Computed values

Within derived from HSE06, and from the study of self-trapping (r2SCAN, with the carrier's self-interaction removed), with any spin-orbit correction, Bi4O7 (P-1, no. 2) is found to have a theoretical conduction band minimum relative to the small hole polaron level, with any spin-orbit correction to E_g of 1.16 eV.